Computed values

| crystal | system | method | ligand O–Si Wiberg bond order | smallest Si–O(hydroxide) Wiberg bond index (WBI) | greatest Wiberg bond index from Si to a hydroxido ligand |
|---|---|---|---|---|---|
| aqueous [Si(H2SiO4)(OH)3]⁻ | tetrahedral, singlet, ligand bound by 1 O, protonated at O ×2; ligand, in any protonation state: silicate | ωB97M-V/SMD//B3LYP-D4 with no outer waters | 0.73 | 0.74 | 0.77 |